Calculated properties

centrosymmetric orthorhombic Pbcn HfO₂ with O vacancies, not charge-compensated, on 3.12% of the O sites, sharing the in-plane lattice of the polar phase's (111) film at +2% biaxial strain, in the orientation where its own energy is lowest, Hf₃₂O₆₂ computational cell by HSE06 on r2SCAN+rVV10 geometries (remark: not checked against measurements) → calculated band gap (counting any defect levels) 2.0 eV
pristine TiN (100) facet, Sn atom (bonded to 4 N) of intact adsorbed Sn(NMe2)4, adsorbed at a surface density of 0.86 × 10¹⁴ per cm² by RPBE ΔSCF on r2SCAN+rVV10 geometries (remark: its lab check passed, but had no case like this; its calibration, in a metal, may not carry over; at best metastable, as a reacted form is lower) → E_B(Sn 3d5/2) (E_F = 0, calibrated to one experimental line) 486.75 eV
a free-standing (-111) film of 6 cation layers cut from monoclinic (P21/c) HfO2, with 2 H2O taken up on each face, doped with 1 Si for Hf per 44 Å² cell, dopants in the outermost cation layer by r2SCAN+rVV10 (remark: not checked against measurements; includes a lasting rearrangement of the host) → dopant-induced mean bond-vector change of cation layer 1 (layers counted from the face near the dopants) 0.49 Å, dopant-induced mean bond-vector change of cation layer 2 (layers counted from the face near the dopants) 0.09 Å, dopant-induced mean bond-vector change of cation layer 3 (layers counted from the face near the dopants) 0.04 Å, dopant-induced mean bond-vector change of cation layer 4 (layers counted from the face near the dopants) 0.02 Å, dopant-induced mean bond-vector change of cation layer 5 (layers counted from the face near the dopants) 0.01 Å, dopant-induced mean bond-vector change of cation layer 6 (layers counted from the face near the dopants) 0.00 Å
β-Si₃N₄(0001) surface terminated with 6.0 NH₂ and 6.0 NH per nm², band of the N-H stretch of weakly hydrogen-bonded NH bonded to Hf and Si (one mode per cell) at the reacting site before the step N-Hf(NH2)(NEtMe)2* + NH3 → N-Hf(NH2)2(NEtMe)* + HNEtMe (earlier: Hf(NEtMe)4 binds at N-H and loses NEtMe as HNEtMe, then NH3 replaces the grafted group's NEtMe with NH2, releasing HNEtMe), cell covering 1.5 square nanometres by PBEsol → average length of the stretching bonds 1.025 Å
diamond-cubic Ge in Fd-3m, Cr on Ge's site, neutral, 2 unpaired electrons, 1e20 defects/cm³ by r2SCAN + T-matrix and Boltzmann transport (remark: this method missed its lab check; leaves out scattering by the defect's spin or reorientation) → ⟨τ_ph-def⁻¹⟩ at 0.5 THz 0.067 ns⁻¹, ⟨τ_ph-def⁻¹⟩ at 1 THz 1.3 ns⁻¹, ⟨τ_ph-def⁻¹⟩ at 1.5 THz 11 ns⁻¹, ⟨τ_ph-def⁻¹⟩ at 2 THz 78 ns⁻¹, ⟨τ_ph-def⁻¹⟩ at 3 THz 59 ns⁻¹, ⟨τ_ph-def⁻¹⟩ at 4 THz 11 ns⁻¹
bare Rh(111) surface, ordered monolayer of the phosphonic acid C4H11O3P (R-PO(OH)2 → RPO3* + H2, R = butyl), surface density 4.6 molecules per nm², 2 in each cell by optB88-vdW on rev-vdW-DF2 geometries (remark: not checked against measurements) → monolayer formation energy per molecule from the uncoated substrate and the vapor (negative values favorable) -1.30 eV
α-alumina, N–Mg defect pair (N_{O}–Mg_{Al}), charge +3, spin 1/2, about C1 symmetry, nucleus: Al with 5 O at 1.73 to 1.92 Å, 2.34 Å from the atom with the most spin by PBEsol on HSE06 geometries (remark: the isotropic part lacks core polarization) → isotropic hyperfine parameter a for ²⁷Al 1.69 MHz, ²⁷Al anisotropic hyperfine constant b (A∥ = a + 2b) 1.25 MHz
aqueous cleavage of the Ge-Ge bond of Ge(OH)-Ge at a corner of a ten-atom cage cut from germanium and capped with H, as on a (111) face (a cluster model of germanium) by HF, 3 additional explicit water molecules, 1 M etchant, direct pathway without an adduct, not the lowest path found by ωB97M-V/SMD//B3LYP-D4 (remark: this method missed its lab check; rough, as a constrained structure stands in for a saddle; ωB97M-V's barriers for Ge and SiGe are far above those from measured etch rates) → overall free-energy barrier ΔG‡ (25 °C, largest climb from the reactants or any earlier minimum) 134.5 kJ/mol